Calculated properties

Calculations on Sb_Zn (site 2 of 6) in MgZn6Se5Te2 (R3m, No. 160) (1 of 18 replaced) with r2SCAN+rVV10 yield a net spin magnetisation per cell of 1 μ_B and a maximum local spin moment of 0.353 μ_B.

Calculations on Ca5As4P4 (C2/m, No. 12) with r2SCAN yield an atomic volume of 24 Å3/atom.

With SOGGA, we obtain for Al_In^× in La6In2Al (P31m, No. 157) (27-atom supercell) a density of states within about 0.4 eV of the Fermi energy of 1.262 states/eV per atom.

With LDA, we obtain for Bi_i^× in AgCuBiO4 (Imma, No. 74) (vs. pure elements, 28 atoms/cell) (remark: doubtful: it includes the strain energy of another functional's geometry) a formation enthalpy of -3.3 eV.

Calculations on HfSeTe (Pm, No. 6) with rVV10 yield an E_form of -1.0 eV per atom.

Calculations on the (100) facet of Y2ScIn2 (P4/mbm, No. 127) (3.9 Å thin film) with r2SCAN yield a surface energy γ of 1.4 J/m2.

With EAM (force field), we obtain for Ag7Cu3 (Amm2, No. 38) a lowest optical phonon frequency at Γ (imaginary shown as negative) of 72.00 cm^-1.

Calculations on the (010) facet of Na2AuCoO4 (Amm2, No. 38) (3.6 Å thin film) with HSE06 (remark: not the ground state) yield a maximum local spin moment of 1.734 μ_B.

Calculations on Vac_B^× (site 2 of 2) in ScV3B8 (P6/mmm, No. 191) (vs. pure elements, 48 atoms/cell) with PBEsol yield a formation enthalpy of 1.3 eV.

With AM05, we obtain for the (001) facet of BaCuAs (P213, No. 198) (16.5 Å thin film) (remark: doubtful: it includes the strain energy of another functional's geometry) a surface energy γ of 0.7 J/m2.

With HSE06, we obtain for the (100) facet of Sc5Al3 (I4/mmm, No. 139) (6.5 Å thin film) a calculated bandgap of 0.0 eV.

With PBEsol, we obtain for Mn substituting for Sc in thortveitite (Sc2Si2O7) (C2/m) (1 in 6) a net spin magnetisation per cell of 4 μ_B and a maximum local spin moment of 3.635 μ_B.